Computed values

When the (201) surface of TiFeSb (space group Pnma) is calculated with r²SCAN, the surface energy σ is 1.13 J/m2.